Computed values

According to r²SCAN molecular dynamics, one impact of a neutral 50 eV Ar atom on initially bare monoclinic HfO2(-111), after adding 10.7 HF per nm² (0 K slab, normal-incidence trajectory whose line lies 1.26 Å from H 0.3 Å under the top and 1.79 Å from F 0.2 Å under the top) (remark: not checked against measurements; the total energy wasn't well conserved; one trajectory, not a mean) has a KE of reflected Ar of 6.61 eV, a scattered Ar energy normalized to its incident energy of 13.2 %, a kinetic energy of the HF ejected from the front of 4.51 eV and a rotational and vibrational kinetic energy of the HF ejected from the front (as it comes clear) of 2.00 eV.
According to r²SCAN molecular dynamics, one impact of a neutral 50 eV Ar atom on bare TiN(100) (incident along the normal, on a line that passes 1.08 Å from N at the top and 1.12 Å from Ti 0.2 Å below the top, slab at 0 K) (remark: not checked against measurements; one trajectory, not a mean) has a KE of reflected Ar of 7.13 eV, a scattered Ar energy normalized to its incident energy of 14.3 %, an exit angle of the scattered Ar from the surface normal of 16 degrees and an Ar scattering angle on reflection (0 = undeflected) of 164 degrees.
According to r²SCAN molecular dynamics, one impact of a neutral 25 eV Ar atom on MgO(100) surface without adsorbates (incident along the normal, aimed at a point 0.1 Å from the highest Mg atom, on a line that passes 0.10 Å from Mg at the top and 0.09 Å from O 2.1 Å below the top, slab at 0 K) (remark: not checked against measurements; the total energy wasn't well conserved; one trajectory, not a mean) has a KE of reflected Ar of 3.67 eV and a scattered Ar energy normalized to its incident energy of 14.7 %.